We ran DFT (PBEsol) on vacancy-assisted diffusion of substitutional Ag on Ni sites in Ni (path: the lowest for long-range travel) (remark: the same calculation in RPBE missed its lab check) and found that its minimum eigenvalue of ΔP_ij = P_ij(saddle) − ⟨P_ij(ground state)⟩, averaged over orientations, P being the elastic dipole tensor (positive for expansion) is -2.1 eV, its middle principal value of the elastic dipole difference between the transition state and the orientational average of the ground state, positive for expansion is 0.7 eV and its ΔP_max, largest principal elastic dipole of the transition state after subtracting the orientation-averaged ground-state dipole (positive for dilatation of the crystal) is 8.5 eV.